Computed values

Calculations on an isolated Pd⁰–Cd⁰ atom pair (zero of energy at infinitely separated atoms, lowest electronic state obtained) with scalar-relativistic PBE0 (remark: not checked against measurements) yield a pair potential V(r) at r = 2.4 Å of -0.847 eV. With LC-ωPBE-D3(BJ)/SMD//B3LYP-D4 with no outer waters, we obtain for the formation of [In(C₂H₄NO₂)₂(H₂O)₂]⁺ from [In(C₂H₄NO₂)(H₂O)₄]²⁺ and C₂H₄NO₂⁻ with release of 2 H₂O in aqueous solution (ligand, in any protonation state: glycinate) (remark: the same calculation in ωB97M-V/SMD missed its lab check; the method's mean absolute error on like measurements is 8.8 log units) a log₁₀ K_bind (25 °C) of 17.6. Calculations on wz-AlN:In,La with 8.33% In and 8.33% La as percentages of all cation sites (0 GPa, Al₄₀In₄La₄N₄₈ quasirandom supercell, single configuration) with r2SCAN+rVV10 yield a density ρ of 4.174 g/cm^3, an ω_eff,⊥ of the polar phonons (⊥ c) of 569 cm^-1 and an effective polar phonon frequency along the c axis of 522 cm^-1. Calculations on an isolated Ga⁰–Te⁰ atom pair (head-on approach along the lowest potential curve found, at the stated c.m. energy) with scalar-relativistic LDA (remark: not checked against measurements) yield an apsis of the collision at 1000 eV of 0.647 Å and an apsis of the collision at 3000 eV of 0.4619 Å. With r2SCAN-D4//ωB97X-D3(BJ), we obtain for the dissociation of ZrH₂F₂ into ZrH₂F and F in the gas phase (remark: not checked against measurements) a bond dissociation energy D_0 of 6.90 eV. With r2SCAN+rVV10, we obtain for the reaction AsH2* → AsH* + H* (decomposition of an adsorbed fragment; the group's H moves to a surface Si atom that is bonded to its site, and its As atom bonds to a surface Si atom that is bonded to its site) at neighbouring atoms of two dimers in one row (Si-AsH2 and Si-H) on Si(001) 2×1 surface without co-adsorbates (surface cell area 2.36 nm²) (remark: the reference surface isn't in its lowest form) a ZPE correction to the barrier of -0.05 eV. With ωB97M-V//r2SCAN+rVV10, we obtain for the reaction AcOH → OAc* + H* (by O-H scission, opening one of the surface's Si-O bonds; AcOH = acetic acid) on model SiOCH: methylated a-SiO₂, 2.8 Si-CH₃ nm⁻², 1.4 OH nm⁻² (1.45 nm² surface unit cell) (remark: r2SCAN+rVV10 missed its lab check on barriers; a lower, reacted state exists; one patch of a glass that a learned potential made; the slab may have a lower form) a ΔE‡ (from the adsorbed state) of 1.60 eV. Calculations on the reaction [VO(OH)₃] + C₆H₆O₂ ⇌ [VO(C₆H₅O₂)(OH)₂] + H₂O in aqueous solution (ligand, in any protonation state: catecholate) with r2SCAN-D4/SMD//B3LYP-D4 with no outer waters (remark: not checked against measurements, and ωB97M-V/SMD's mean absolute error on binding constants is 8.1 log units) yield a decimal logarithm of the equilibrium constant K at 25 °C of -1.1. Calculations on the aqueous Si(OH)₃-GeH₃ + HF reaction (Si–Ge cleavage, SiGe cluster model) (3 additional explicit H₂O, etchant at 1 mol L⁻¹, associative reaction path) with ωB97M-V/C-PCM//B3LYP-D4 (remark: this method missed its lab check; the change with temperature is unreliable; ωB97M-V's barriers for Ge and SiGe are far above those from measured etch rates) yield a log10 of the per-bond transition state theory rate in s⁻¹ at 80 °C in 1 M etchant of 1.9. Calculations on a near-interface Si vacancy at SiO₂ on Si(001) (model 3) (2.0 Å into the Si from interface 2, at a site bonded to 4 Si) with DFT-r2SCAN (remark: one site in one model; a nearby site is lower; a lower state of another sort isn't counted; the defect moves or rebonds away from this site; includes a wider rearrangement of the stack; not converged with the cell's size; the same calculation in HSE06 missed its lab check) yield an effective correlation energy U for defect charge q = +1 of -1.35 eV. With DFT-r2SCAN, we obtain for Ir on Ge's site in diamond-cubic Ge [Fd-3m] (net spin 0 μB at charge +1 and 1 μB at charge 0) (remark: from an extrapolated curve; such barriers missed their lab check, and real ones can be far lower) a ΔEb for electron capture, q = +1 (classical, from potential energy curves along the configuration coordinate) of 1.12 eV. With r2SCAN on HSE06 geometries, we obtain for an oxygen–tin divacancy in rutile tin dioxide (charge -1, spin 1/2, about C1 symmetry, nucleus: Sn with 6 O at 1.97 to 2.10 Å, 5.04 Å from the atom with the most spin) a Voronoi spin population of the atom of 0.000 electrons. Calculations on an O atom (bonded to 2 In and 2 Zn; 3.43 Å from the defect) at interstitial H (charge +1; as a hydroxyl; nearest metals Ga at 2.4 Å, In at 2.6 Å, Ga at 2.8 Å, Ga at 2.9 Å and Zn at 3.0 Å) in amorphous InGaZnO4 with HSE06 on r2SCAN geometries (remark: such values missed their lab check; a learned potential made the glass; includes a lasting rearrangement of the glass) yield a nuclear quadrupole coupling constant C_Q of ¹⁷O of 2.83 MHz. With transition-state theory on r2SCAN+rVV10, we obtain for the reaction [C5H7O2]* + HfCl4 → Cl* + [C5H7O2]HfCl3* at a full inhibitor layer of acetylacetone (enol) (bound by Hacac + OH* → C5H7O2* + H2O; 2.8 per nm²) on native copper oxide modeled as Cu₂O(100) with 5.6 bridging OH nm⁻² (in-plane cell area 1.43 nm², pressure of the gas 10 Pa) (remark: not checked against measurements; a product has no bond to the surface, and might desorb; from a constrained structure, not a true saddle; other bonds change too; with estimated vibrations) a log10 of the reverse rate constant in s⁻¹ at 250 °C of 2.0. Calculations on a Zn atom (bonded to 4 O; 2.80 Å from the defect) at an O vacancy holding one H (charge +1; as H on metal; the missing O was bonded to 4 Zn; nearest metals Zn at 1.9 Å, Zn at 2.1 Å, Zn at 2.4 Å, Zn at 2.8 Å and Zn at 2.9 Å) in amorphous In-Ga-Zn oxide (In:Ga:Zn = 1:1:4) with DFT-r2SCAN (remark: not checked against measurements; a learned potential made the glass; without the cell's charged background, about 0.2 eV higher per unit of positive charge; with the core hole its sign may differ) yield a ΔEB(Zn 1s, initial state) with respect to the pristine-film Zn average of 0.38 eV and an initial-state Zn 1s core-level shift (CLS) from the same atom's binding energy in the pristine structure of 0.08 eV. Calculations on [MoOF₂(OH)(H₂O)₂](aq) (distorted octahedral, S = 1/2) with ωB97M-V/SMD//B3LYP-D4 with no outer waters (remark: a structure keeps a stray imaginary mode) yield a highest occupied MO energy of -9.011 eV, an E(LUMO) (may correspond to a diffuse state) of 0.071 eV, a ΔG_solv (implicit solvent) of -179.5 kJ mol⁻¹ and a molecular electric dipole moment of 14.89 D.